Simulation summary

Task: estimate the DFT-r2SCAN result for an O atom (bonded to 3 In and 1 Ga; 2.80 Å from the defect) at interstitial H (charge -1; as H on metal; nearest metals In at 1.7 Å, Ga at 1.9 Å, Ga at 2.9 Å, In at 3.4 Å and In at 3.5 Å) in amorphous-phase InGaZnO₄ (remark: not checked against measurements; a learned potential made the glass; usually not the lowest form at this charge; without the cell's charged background, about 0.2 eV higher per unit of positive charge; with the core hole its sign may differ).
Answer: initial-state O 1s binding-energy shift (relative to its element's mean in the defect-free film) 0.32 eV and initial-state O 1s binding-energy shift (relative to the same atom without the defect) 0.12 eV